DFT results

compound; space group; functional; ZT_max (n-type, T = 900 K, κph scaled from 300 K)
Mg2CdSe3; Cc; derived from AMSET without the carriers' screening of phonons (r²SCAN's bands fitted to HSE06's, with spin-orbit coupling), and from the phonons' Boltzmann equation (r²SCAN); 0.193
MoSeS; P-3m1; derived from AMSET without the carriers' screening of phonons (r²SCAN's bands fitted to HSE06's, with spin-orbit coupling), and from the phonons' Boltzmann equation (r²SCAN+rVV10); 0.52